Calculated properties

BaSrTi2O6 in P4/mmm by GGA-PBEsol → formation energy -3.25 eV per atom
InGa2Al3N6 in Cm by PBE+D3 (remark: doubtful) → hole mass (harmonic mean over directions) 0.696 m_e